Simulation summary

- gaseous TaMeCl2, name: dichloro(methyl)tantalum: binary-encounter-Bethe (BEB) theory on Hartree-Fock orbitals with an ωB97M-V threshold (remark: not checked against measurements; Hartree-Fock's electronic state may differ from DFT's; a ground state's spin is unsure) electron-impact ionization rate constant (Maxwellian EEDF, Te = 2 eV) 4.8e-16 m³/s, electron-impact ionization rate constant (Maxwellian EEDF, Te = 3 eV) 3.4e-15 m³/s, electron-impact ionization rate constant (Maxwellian EEDF, Te = 5 eV) 2e-14 m³/s, electron-impact ionization rate constant (Maxwellian EEDF, Te = 10 eV) 1e-13 m³/s
- gaseous TaO(NH2), name: amidooxotantalum: binary-encounter-Bethe (BEB) theory on Hartree-Fock orbitals with an ωB97M-V threshold (remark: not checked against measurements; Hartree-Fock's electronic state may differ from DFT's; spin-contaminated) electron-impact ionization rate constant (Maxwellian EEDF, Te = 2 eV) 9e-16 m³/s, electron-impact ionization rate constant (Maxwellian EEDF, Te = 3 eV) 4.5e-15 m³/s, electron-impact ionization rate constant (Maxwellian EEDF, Te = 5 eV) 2e-14 m³/s, electron-impact ionization rate constant (Maxwellian EEDF, Te = 10 eV) 7.7e-14 m³/s
- gaseous HfCl3(OiPr), name: trichloro(isopropoxo)hafnium: binary-encounter-Bethe (BEB) theory on Hartree-Fock orbitals with an ωB97M-V threshold (remark: not checked against measurements; Hartree-Fock's electronic state may differ from DFT's) electron-impact ionization rate constant (Maxwellian EEDF, Te = 2 eV) 3.1e-16 m³/s, electron-impact ionization rate constant (Maxwellian EEDF, Te = 3 eV) 3.2e-15 m³/s, electron-impact ionization rate constant (Maxwellian EEDF, Te = 5 eV) 2.5e-14 m³/s, electron-impact ionization rate constant (Maxwellian EEDF, Te = 10 eV) 1.4e-13 m³/s
- gaseous ZnEt(vinyl), name: ethyl(vinyl)zinc: binary-encounter-Bethe (BEB) theory on Hartree-Fock orbitals with an ωB97M-V threshold (remark: not checked against measurements) electron-impact ionization rate constant (Maxwellian EEDF, Te = 2 eV) 4.4e-16 m³/s, electron-impact ionization rate constant (Maxwellian EEDF, Te = 3 eV) 3.2e-15 m³/s, electron-impact ionization rate constant (Maxwellian EEDF, Te = 5 eV) 1.9e-14 m³/s, electron-impact ionization rate constant (Maxwellian EEDF, Te = 10 eV) 9.6e-14 m³/s
- gaseous Ga(tBu)2, name: bis(tert-butyl)gallium: binary-encounter-Bethe (BEB) theory on Hartree-Fock orbitals with an ωB97M-V threshold (remark: not checked against measurements) electron-impact ionization rate constant (Maxwellian EEDF, Te = 2 eV) 1.2e-15 m³/s, electron-impact ionization rate constant (Maxwellian EEDF, Te = 3 eV) 6.7e-15 m³/s, electron-impact ionization rate constant (Maxwellian EEDF, Te = 5 eV) 3.6e-14 m³/s, electron-impact ionization rate constant (Maxwellian EEDF, Te = 10 eV) 1.7e-13 m³/s
- gaseous SnMe3(OAc), name: (acetato)trimethyltin: binary-encounter-Bethe (BEB) theory on Hartree-Fock orbitals with an ωB97M-V threshold (remark: not checked against measurements) electron-impact ionization rate constant (Maxwellian EEDF, Te = 2 eV) 3.2e-16 m³/s, electron-impact ionization rate constant (Maxwellian EEDF, Te = 3 eV) 2.9e-15 m³/s, electron-impact ionization rate constant (Maxwellian EEDF, Te = 5 eV) 2.1e-14 m³/s, electron-impact ionization rate constant (Maxwellian EEDF, Te = 10 eV) 1.2e-13 m³/s
- gaseous BH(OMe), name: hydrido(methoxo)boron: binary-encounter-Bethe (BEB) theory on Hartree-Fock orbitals with an ωB97M-V threshold (remark: not checked against measurements) electron-impact ionization rate constant (Maxwellian EEDF, Te = 2 eV) 2.9e-16 m³/s, electron-impact ionization rate constant (Maxwellian EEDF, Te = 3 eV) 1.7e-15 m³/s, electron-impact ionization rate constant (Maxwellian EEDF, Te = 5 eV) 8.8e-15 m³/s, electron-impact ionization rate constant (Maxwellian EEDF, Te = 10 eV) 4.3e-14 m³/s
- gaseous WOF, name: fluorooxotungsten: binary-encounter-Bethe (BEB) theory on Hartree-Fock orbitals with an ωB97M-V threshold (remark: not checked against measurements; Hartree-Fock's electronic state may differ from DFT's) electron-impact ionization rate constant (Maxwellian EEDF, Te = 2 eV) 1.5e-16 m³/s, electron-impact ionization rate constant (Maxwellian EEDF, Te = 3 eV) 1.2e-15 m³/s, electron-impact ionization rate constant (Maxwellian EEDF, Te = 5 eV) 7.8e-15 m³/s, electron-impact ionization rate constant (Maxwellian EEDF, Te = 10 eV) 4.2e-14 m³/s
- gaseous IrOI2, name: diiodooxoiridium: binary-encounter-Bethe (BEB) theory on Hartree-Fock orbitals with an ωB97M-V threshold (remark: not checked against measurements; Hartree-Fock's electronic state may differ from DFT's) electron-impact ionization rate constant (Maxwellian EEDF, Te = 2 eV) 5.1e-16 m³/s, electron-impact ionization rate constant (Maxwellian EEDF, Te = 3 eV) 4.1e-15 m³/s, electron-impact ionization rate constant (Maxwellian EEDF, Te = 5 eV) 2.5e-14 m³/s, electron-impact ionization rate constant (Maxwellian EEDF, Te = 10 eV) 1.2e-13 m³/s
- gaseous GaH2(NHtBu), name: (tert-butylamido)dihydridogallium: binary-encounter-Bethe (BEB) theory on Hartree-Fock orbitals with an ωB97M-V threshold (remark: not checked against measurements) electron-impact ionization rate constant (Maxwellian EEDF, Te = 2 eV) 3.9e-16 m³/s, electron-impact ionization rate constant (Maxwellian EEDF, Te = 3 eV) 3.1e-15 m³/s, electron-impact ionization rate constant (Maxwellian EEDF, Te = 5 eV) 2e-14 m³/s, electron-impact ionization rate constant (Maxwellian EEDF, Te = 10 eV) 1.1e-13 m³/s
- gaseous Co(CO)(NO)(OH2), name: aqua(carbonyl)(nitrosyl)cobalt: binary-encounter-Bethe (BEB) theory on Hartree-Fock orbitals with an ωB97M-V threshold (remark: not checked against measurements; its ionization threshold is unsure; Hartree-Fock's electronic state may differ from DFT's; spin-contaminated) electron-impact ionization rate constant (Maxwellian EEDF, Te = 2 eV) 4.5e-16 m³/s, electron-impact ionization rate constant (Maxwellian EEDF, Te = 3 eV) 2.4e-15 m³/s, electron-impact ionization rate constant (Maxwellian EEDF, Te = 5 eV) 1.3e-14 m³/s, electron-impact ionization rate constant (Maxwellian EEDF, Te = 10 eV) 6.3e-14 m³/s
- gaseous SnF4(NH3), name: amminetetrafluorotin: binary-encounter-Bethe (BEB) theory on Hartree-Fock orbitals with an ωB97M-V threshold (remark: not checked against measurements) electron-impact ionization rate constant (Maxwellian EEDF, Te = 2 eV) 1.9e-17 m³/s, electron-impact ionization rate constant (Maxwellian EEDF, Te = 3 eV) 3.4e-16 m³/s, electron-impact ionization rate constant (Maxwellian EEDF, Te = 5 eV) 4.2e-15 m³/s, electron-impact ionization rate constant (Maxwellian EEDF, Te = 10 eV) 3.6e-14 m³/s
- gaseous BH(OtBu), name: (tert-butoxo)hydridoboron: binary-encounter-Bethe (BEB) theory on Hartree-Fock orbitals with an ωB97M-V threshold (remark: not checked against measurements) electron-impact ionization rate constant (Maxwellian EEDF, Te = 2 eV) 4.5e-16 m³/s, electron-impact ionization rate constant (Maxwellian EEDF, Te = 3 eV) 2.7e-15 m³/s, electron-impact ionization rate constant (Maxwellian EEDF, Te = 5 eV) 1.6e-14 m³/s, electron-impact ionization rate constant (Maxwellian EEDF, Te = 10 eV) 8.7e-14 m³/s
- gaseous Mo(EtCp)(CO)2(NO), name: dicarbonyl(ethylcyclopentadienyl)(nitrosyl)molybdenum: binary-encounter-Bethe (BEB) theory on Hartree-Fock orbitals with an ωB97M-V threshold (remark: not checked against measurements; its ionization threshold is unsure; Hartree-Fock's electronic state may differ from DFT's) electron-impact ionization rate constant (Maxwellian EEDF, Te = 2 eV) 1.3e-15 m³/s, electron-impact ionization rate constant (Maxwellian EEDF, Te = 3 eV) 7.7e-15 m³/s, electron-impact ionization rate constant (Maxwellian EEDF, Te = 5 eV) 4e-14 m³/s, electron-impact ionization rate constant (Maxwellian EEDF, Te = 10 eV) 1.9e-13 m³/s
- gaseous TaH2, name: tantalum dihydride: binary-encounter-Bethe (BEB) theory on Hartree-Fock orbitals with an ωB97M-V threshold (remark: not checked against measurements; Hartree-Fock's electronic state may differ from DFT's; a ground state's spin is unsure) electron-impact ionization rate constant (Maxwellian EEDF, Te = 2 eV) 7.2e-16 m³/s, electron-impact ionization rate constant (Maxwellian EEDF, Te = 3 eV) 4e-15 m³/s, electron-impact ionization rate constant (Maxwellian EEDF, Te = 5 eV) 1.9e-14 m³/s, electron-impact ionization rate constant (Maxwellian EEDF, Te = 10 eV) 7.2e-14 m³/s
- gaseous AuMe2(PMe3), name: dimethyl(trimethylphosphine)gold: binary-encounter-Bethe (BEB) theory on Hartree-Fock orbitals with an ωB97M-V threshold (remark: not checked against measurements; Hartree-Fock's electronic state may differ from DFT's) electron-impact ionization rate constant (Maxwellian EEDF, Te = 2 eV) 1.2e-15 m³/s, electron-impact ionization rate constant (Maxwellian EEDF, Te = 3 eV) 6.7e-15 m³/s, electron-impact ionization rate constant (Maxwellian EEDF, Te = 5 eV) 3.6e-14 m³/s, electron-impact ionization rate constant (Maxwellian EEDF, Te = 10 eV) 1.7e-13 m³/s